InSb2Te(310) surface [#123]; DFT-LDA; surface energy: 0.45 J m-2